DFT results

vdW-DF3-opt2 predicts that rocksalt aluminum monophosphide (Fm-3m) (remark: doubtful) has a D(E) averaged from about 0.4 eV below to about 0.4 eV above E<sub>F</sub> of 0.320 states/eV per atom. r2SCAN+rVV10 gives neutral La on the Al site in AlLaCa<sub>2</sub>N (P4/mmm) (30-atom simulation cell) a D(E) averaged from about 0.4 eV below to about 0.4 eV above E<sub>F</sub> of 0.593 states/eV per atom. r2SCAN+rVV10 gives a neutral In vacancy defect in Ga<sub>3</sub>InNAs<sub>3</sub> (Pm) (32-atom simulation cell) a D(E) averaged from about 0.4 eV below to about 0.4 eV above E<sub>F</sub> of 0.230 states/eV per atom. WC predicts that Al<sub>12</sub>Mo<sub>2</sub>NbTi (I4/mmm) has a D(E) averaged from about 0.4 eV below to about 0.4 eV above E<sub>F</sub> of 0.390 states/eV per atom. MS0 predicts that Al<sub>5</sub>Pt<sub>2</sub>Nb (Fmmm) has a D(E) averaged from about 0.4 eV below to about 0.4 eV above E<sub>F</sub> of 0.392 states/eV per atom. GGA-PBEsol predicts that a Pd atom occupying a Pt lattice site in Zn<sub>3</sub>Pt (Pmmn) (1 in every 8 substituted) has a D(E) averaged from about 0.4 eV below to about 0.4 eV above E<sub>F</sub> of 0.273 states/eV per atom. vdW-DF3-opt1 predicts that hcp indium metal has a D(E) averaged from about 0.4 eV below to about 0.4 eV above E<sub>F</sub> of 0.461 states/eV per atom. GGA-PBEsol gives a neutral S vacancy defect (site 2 of 2) in Y<sub>4</sub>SiSeS<sub>2</sub> (P2/m) (32-atom simulation cell) a D(E) averaged from about 0.4 eV below to about 0.4 eV above E<sub>F</sub> of 0.349 states/eV per atom. GGA-PBEsol predicts that a Pb atom occupying an Al lattice site (3-fold site) in Al<sub>3</sub>Ir (P6<sub>3</sub>/mmc) (Pb doping level: 16.7%) has a D(E) averaged from about 0.4 eV below to about 0.4 eV above E<sub>F</sub> of 0.300 states/eV per atom. rev-vdW-DF2 predicts that La2Pd3IrSn4 (P-4m2) has a D(E) averaged from about 0.4 eV below to about 0.4 eV above E<sub>F</sub> of 0.573 states/eV per atom. LDA gives a Pb atom occupying an As lattice site in CsCl-type uranium monoarsenide (1 in every 16 substituted) a D(E) averaged from about 0.4 eV below to about 0.4 eV above E<sub>F</sub> of 2.576 states/eV per atom, a spin polarization around the Fermi energy of 64.33 %, a total magnetization of the cell of 37.02 μ_B and a largest single-site spin moment (m<sub>max</sub>) of 1.979 μ_B. optB88-vdW gives Zr<sub>3</sub>Nb<sub>3</sub>GeSi<sub>2</sub> (P-62m) a D(E) averaged from about 0.4 eV below to about 0.4 eV above E<sub>F</sub> of 0.647 states/eV per atom. HSE gives In substituting for Mg in MgYCu (Pbcm) (1 in 8) a D(E) averaged from about 0.4 eV below to about 0.4 eV above E<sub>F</sub> of 0.541 states/eV per atom. vdW-DF3-opt1 gives a Re atom occupying a Mo lattice site (next to 2 Mo and 6 Ta) in Mo<sub>2</sub>Ta (P-3m1) (1 in every 24 substituted) a D(E) averaged from about 0.4 eV below to about 0.4 eV above E<sub>F</sub> of 0.560 states/eV per atom. GGA-PBEsol gives Pt<sub>5</sub>Rh<sub>3</sub> (C2) a D(E) averaged from about 0.4 eV below to about 0.4 eV above E<sub>F</sub> of 1.564 states/eV per atom. r²SCAN gives a neutral Fe vacancy defect (site 2 of 6) in GaFe<sub>14</sub>Ge (Cmmm) (32-atom simulation cell) a D(E) averaged from about 0.4 eV below to about 0.4 eV above E<sub>F</sub> of 0.602 states/eV per atom, a spin polarization around the Fermi energy of -43.15 %, a total magnetization of the cell of 71.33 μ_B and a largest single-site spin moment (m<sub>max</sub>) of 2.967 μ_B. r²SCAN predicts that CoNbC<sub>2</sub> (P4/mmm) has a D(E) averaged from about 0.4 eV below to about 0.4 eV above E<sub>F</sub> of 0.431 states/eV per atom, a modulus of rigidity (Hill average) of 150.8 GPa, a VRH Young's modulus of 385.6 GPa, an enthalpy of mixing ΔH<sub>mix</sub> from the Fm-3m end members NbC and CoC of 147.7 meV/atom, a ν<sub>VRH</sub> of 0.278 and a v<sub>L</sub> (polycrystal) of 8.187 km/s. LDA gives L12 Co<sub>3</sub>Ta (Pm-3m) a D(E) averaged from about 0.4 eV below to about 0.4 eV above E<sub>F</sub> of 1.134 states/eV per atom. vdW-DF3-opt1 predicts that AuAgV<sub>4</sub>S<sub>8</sub> (Cm) has a D(E) averaged from about 0.4 eV below to about 0.4 eV above E<sub>F</sub> of 0.594 states/eV per atom. GGA-PBEsol gives a neutral Ir vacancy defect (site 2 of 3) in Ir<sub>5</sub>Ta<sub>3</sub> (Cmmm) (32-atom simulation cell) a D(E) averaged from about 0.4 eV below to about 0.4 eV above E<sub>F</sub> of 0.677 states/eV per atom. r²SCAN predicts that Zr<sub>2</sub>HfN<sub>3</sub> (P-6m2) has a D(E) averaged from about 0.4 eV below to about 0.4 eV above E<sub>F</sub> of 0.236 states/eV per atom. GGA-PBEsol predicts that Au<sub>4</sub>Sr<sub>2</sub>Ba<sub>2</sub>AsP<sub>3</sub> (C2) (remark: doubtful: it relaxed to a cell whose proportions differ from the given one's by over 8%) has a D(E) averaged from about 0.4 eV below to about 0.4 eV above E<sub>F</sub> of 0.282 states/eV per atom and an enthalpy of mixing ΔH<sub>mix</sub> from the I-4m2 end members BaSrAu<sub>2</sub>P<sub>2</sub> and BaSrAu<sub>2</sub>As<sub>2</sub> of 1.386 meV/atom. r2SCAN+SOC gives a Ta atom occupying a Hf lattice site in Cu<sub>4</sub>HfSc<sub>5</sub> (P4/mmm) (1 in every 4 substituted) a D(E) averaged from about 0.4 eV below to about 0.4 eV above E<sub>F</sub> of 0.815 states/eV per atom. GGA-PBEsol gives a neutral Ca vacancy defect (11-fold site) in AlGa<sub>2</sub>Ca<sub>4</sub> (R-3m) (28-atom simulation cell) a D(E) averaged from about 0.4 eV below to about 0.4 eV above E<sub>F</sub> of 0.692 states/eV per atom. r2SCAN+rVV10 predicts that CaIrFeGe2 (I-4m2) has a D(E) averaged from about 0.4 eV below to about 0.4 eV above E<sub>F</sub> of 0.549 states/eV per atom, a spin polarization around the Fermi energy of -12.95 % and a largest single-site spin moment (m<sub>max</sub>) of 2.805 μ_B. v2-sregTM gives a Hf substitutional in fcc cobalt metal (Hf doping level: 6.25%) a D(E) averaged from about 0.4 eV below to about 0.4 eV above E<sub>F</sub> of 0.899 states/eV per atom, a spin polarization around the Fermi energy of -69.48 %, a total magnetization of the cell of 24.38 μ_B and a largest single-site spin moment (m<sub>max</sub>) of 1.885 μ_B. GGA-PBEsol gives Co<sub>7</sub>V (Fm-3m) (remark: doubtful) a D(E) averaged from about 0.4 eV below to about 0.4 eV above E<sub>F</sub> of 1.244 states/eV per atom, a spin polarization around the Fermi energy of -33.40 % and a largest single-site spin moment (m<sub>max</sub>) of 1.597 μ_B. GGA-PBEsol predicts that Mn<sub>4</sub>Ti<sub>6</sub>ZrHf (I4/mmm) has a D(E) averaged from about 0.4 eV below to about 0.4 eV above E<sub>F</sub> of 1.225 states/eV per atom, a max. Γ phonon freq. (computed cell) of 332.7 1/cm and an enthalpy of mixing ΔH<sub>mix</sub> from the P4/mmm end members ZrTi<sub>3</sub>Mn<sub>2</sub> and HfTi<sub>3</sub>Mn<sub>2</sub> of -0.160 meV/atom. HISS gives a neutral Ga vacancy defect in GaTi<sub>4</sub>Ge<sub>7</sub> (C2) (48-atom simulation cell) a D(E) averaged from about 0.4 eV below to about 0.4 eV above E<sub>F</sub> of 0.275 states/eV per atom. SG4 gives ZnCu<sub>2</sub>GeS<sub>2</sub>Te<sub>2</sub> (Fmm2) a D(E) averaged from about 0.4 eV below to about 0.4 eV above E<sub>F</sub> of 0.160 states/eV per atom. HSE gives a neutral Nb vacancy defect in Al<sub>3</sub>Ni<sub>2</sub>Nb (P4/mmm) (24-atom simulation cell) a D(E) averaged from about 0.4 eV below to about 0.4 eV above E<sub>F</sub> of 0.313 states/eV per atom. optB88-vdW gives Mg2TaPd9 (P4/mmm) a D(E) averaged from about 0.4 eV below to about 0.4 eV above E<sub>F</sub> of 0.692 states/eV per atom.